According to rev-vdW-DF2//r2SCAN+rVV10, the reaction O-H* + InCl3 → O-InCl2* + HCl (first ligand exchange) on α-cristobalite SiO2(101) with 4.9 single silanols per nm² (1.63 nm² cell) (remark: r2SCAN+rVV10 missed its lab check on barriers) has an activation energy from the adsorbed state of 0.69 eV, a relative energy of the TS (separated reactants = 0) of -0.46 eV, a reverse barrier from the adsorbed products of 0.10 eV and a largest energy rise from any state to any later state along the reaction coordinate, including product desorption of 1.03 eV.
According to HSE06 on r2SCAN geometries, an O atom (bonded to 2 In and 1 Zn; 3.75 Å from the defect) at interstitial H (charge -1; as H on metal; nearest metals Zn at 1.8 Å, Zn at 2.0 Å, Ga at 2.0 Å, Ga at 2.8 Å and Zn at 3.1 Å) in a-InGaZnO4 obtained at a quenching rate of 3 K ps⁻¹ (remark: such values missed their lab check; a learned potential made the glass; usually not the lowest form at this charge) has a NQCC C_Q for ¹⁷O of 5.45 MHz.